{"compound": "Sr4Pb4S4Te3Se", "space_group": "R3m", "method": "MACE-MPA-0 (machine-learned potential)", "formation energy [eV atom⁻¹]": -1.22}
{"compound": "fluorite-type CoSi2", "space_group": "Fm-3m", "system": "In substituting for Co, 1 in 16", "method": "DFT-HSE06", "near-Fermi-level density of states (DOS, window half-width ≈ 0.4 eV) [states/eV per atom]": 0.239}